Simulation summary

DFT-r2SCAN gives monoclinic Co2Pt9 (C2/m, No. 12) a volume per atom of 15 A^3/atom.
DFT-r2SCAN predicts that monoclinic Mn2Pt2Cu3 (C2/m, No. 12) has a volume per atom of 13 A^3/atom.
PBE0 gives AlIrTa2O8 (Cmm2) a volume per atom of 11 A^3/atom.
r2SCAN+rVV10 predicts that tetragonal ZrSnTe (P4/nmm, No. 129) has a volume per atom of 24 A^3/atom.
r2SCAN+rVV10 predicts that orthorhombic K2NaSc9In6Se18 (Cmcm, No. 63) has a volume per atom of 25 A^3/atom.
r2SCAN+U+rVV10 gives LiCuO2 (C2/m) a volume per atom of 9 A^3/atom.
DFT-r2SCAN gives Sc5Pd4Pt5ZnSn4 (R3m) a volume per atom of 18 A^3/atom.
DFT-r2SCAN predicts that cubic BaRuGa3 (Pm-3m, No. 221) has a volume per atom of 23 A^3/atom.